Hf2SiGeO8 [I-4m2, #119] by TPSS -> hole effective mass (harmonic mean over directions) 2.837 m0, median energy of optical transitions 9.285 eV
Sn3Se4 [C2/m, #12], (001) in-plane biaxial strain of -2% by r²SCAN -> calculated bandgap energy 0.00 eV
Ga2Al2PSb3 [C2, #5] by LAK (remark: doubtful: it includes the strain energy of another functional's geometry) -> formation energy -0.32 eV atom⁻¹
PbMg2As2O8 [R-3, #148] by SevenNet-0 (machine-learned potential) -> bulk modulus 60 GPa
ZnMoN2 [P-6m2, #187] by HSE -> calculated bandgap energy 0.00 eV
LaPtGe2Si [I4mm, #107] by r2SCAN+SOC -> volume 19.6 Å³/atom
LaCr2Si2 [I4/mmm, #139], uniaxial strain ε = +0.8% along [110] by r²SCAN -> volume 18.8 Å³/atom
1T-platinum(IV) selenide, +3.6% shear deformation between [1-100] and [11-20] by DFT-LDA -> electronic DOS in a window of about ±0.2 eV centered on the Fermi energy 0.241 states/eV per atom, average v_F 3.848 10⁵ m/s